DFT results

We ran r²SCAN on BaLaO6RuZn in I-4, no. 82 and found that its magnetic moment per atom is 0.00 Bohr magnetons per atom.